{"compound": "triclinic Cd4HgS4Se", "space_group": "P1", "system": "arsenic dopant on a sulfur site (site 4 of 4), site fraction 1/12", "method": "PET-OMat-S (machine-learned potential)", "substitution energy E_sub [eV]": 1.45}
{"compound": "rock salt SnTe", "system": "chlorine dopant on a tellurium site, site fraction 1/16", "method": "LDA", "substitution energy E_sub [eV]": -0.25}
{"compound": "tetragonal In3S4", "space_group": "I4_1/amd", "system": "sodium dopant on an indium site (6-fold site), site fraction 1/12", "method": "PBEsol", "substitution energy E_sub [eV]": -1.85}
{"compound": "trigonal MoSSe", "space_group": "P3m1", "system": "bismuth dopant on a selenium site (site 3 of 3), site fraction 1/12", "method": "MS0", "remark": "doubtful: it includes the strain energy of another functional's geometry", "substitution energy E_sub [eV]": 2.16}
{"compound": "rhombohedral AlCu2GaSc4", "space_group": "R-3m", "system": "silicon dopant on an aluminum site, site fraction 1/4", "method": "HSE06", "substitution energy E_sub [eV]": -0.66}
{"compound": "stannite Cu2HgSiTe4", "space_group": "I-42m", "system": "silver dopant on a silicon site, site fraction 1/5", "method": "TM", "remark": "doubtful: it includes the strain energy of another functional's geometry", "substitution energy E_sub [eV]": 0.97}
{"compound": "Y6Ge2SbSe3", "space_group": "P-1", "system": "S substituting for Se (site 2 of 2), 1 in 12", "method": "PBEsol", "substitution energy E_sub [eV]": -0.25}
{"compound": "tetragonal In2MgPo4", "space_group": "I-4", "system": "cadmium dopant on a magnesium site, site fraction 1/5", "method": "PET-MAD-S 1.6 (machine-learned potential)", "substitution energy E_sub [eV]": 0.74}
{"compound": "La5B2N4O2", "space_group": "P-1", "system": "S substituting for O, 1 in 4", "method": "SevenNet-0 (machine-learned potential)", "substitution energy E_sub [eV]": 2.25}
{"compound": "ThSi2-type Si2Y", "space_group": "I4_1/amd", "system": "lutetium dopant on an yttrium site, site fraction 1/10", "method": "r²SCAN", "substitution energy E_sub [eV]": 0.44}
{"compound": "HHgOF", "space_group": "P212121", "system": "N substituting for O, 1 in 8", "method": "HSE06+D3(BJ)", "remark": "doubtful: it includes the strain energy of another functional's geometry", "substitution energy E_sub [eV]": 4.01}
{"compound": "trigonal AlCNbZr", "space_group": "P-3m1", "system": "silicon dopant on an aluminum site, site fraction 1/8", "method": "PET-MAD-S 1.6 (machine-learned potential)", "substitution energy E_sub [eV]": -0.23}
{"compound": "HfTe5", "space_group": "Cmcm", "system": "Ta substituting for Hf, 1 in 6", "method": "HSE06", "remark": "doubtful: it includes the strain energy of another functional's geometry", "substitution energy E_sub [eV]": 2.13}
{"compound": "beta′-Mg9Si5", "system": "manganese dopant on a magnesium site (4-fold site), site fraction 1/18", "method": "optPBE-vdW", "remark": "doubtful: it includes the strain energy of another functional's geometry", "substitution energy E_sub [eV]": 0.69}
{"compound": "tetragonal Al2As6Ga5P", "space_group": "I-4m2", "system": "tellurium dopant on an arsenic site (site 2 of 3), site fraction 1/12", "method": "LDA", "remark": "doubtful: it includes the strain energy of another functional's geometry", "substitution energy E_sub [eV]": 1.12}
{"compound": "La2BiO2", "space_group": "I4/mmm", "system": "Se substituting for O, 1 in 10", "method": "LDA", "substitution energy E_sub [eV]": 5.87}